At the PBEsol level, LuCuOS in #67 shows a harmonic mean of the directional hole effective masses of 0.387 m0, a G_Hill of 35.53 GPa, a modulus of elasticity (Hill average) of 94.96 GPa, a ν_H of 0.336 and a polycrystalline longitudinal sound velocity of 4.271 km/s.

According to LDA, TiRhAs in #216 has a harmonic mean of the directional hole effective masses of 0.594 m0, a G_Hill of 60.81 GPa, a modulus of elasticity (Hill average) of 164.3 GPa, an elastic stiffness constant C11 of 240.0 GPa and an elastic stiffness constant C12 of 155.5 GPa.

At the r2SCAN level, PbZnCd2Se2Te2 in #8 shows a harmonic mean of the directional hole effective masses of 0.495 m0, a G_Hill of 12.81 GPa, a modulus of elasticity (Hill average) of 34.38 GPa, a frequency of the highest optical mode at Γ in the computed cell of 204.0 1/cm, a mixing energy relative to PbCd3Se2Te2 and PbZn3Se2Te2 in the Cm structure of -7.718 meV per atom and a ν_H of 0.342.

At the PBEsol level, RbKBi2F8 in #12 (remark: doubtful) shows a harmonic mean of the directional hole effective masses of 3.282 m0.

At the PBEsol level, Y4S4TeSe in #12 shows a harmonic mean of the directional hole effective masses of 0.642 m0, a G_Hill of 24.61 GPa, a modulus of elasticity (Hill average) of 63.73 GPa, a frequency of the highest optical mode at Γ in the computed cell of 318.6 1/cm, a mixing energy relative to Y2S2Se and Y2S2Te in the Immm structure of 10.96 meV per atom and a ν_H of 0.295.

According to rMS-RPBEl, LiHfRhPb in #216 has a harmonic mean of the directional hole effective masses of 0.529 m0.

At the HSE06+D3(BJ) level, Bi4Se4IBr3 in Cm shows a harmonic mean of the directional hole effective masses of 1.834 m0, a G_Hill of 12.18 GPa, a modulus of elasticity (Hill average) of 31.38 GPa, a frequency of the highest optical mode at Γ in the computed cell of 188.0 1/cm, a mixing energy relative to BiSeI and BiSeBr in the P21/m structure of 1.704 meV per atom and a ν_H of 0.289.

According to r2SCAN+rVV10, ScAgHfS4 in #74 has a harmonic mean of the directional hole effective masses of 0.398 m0.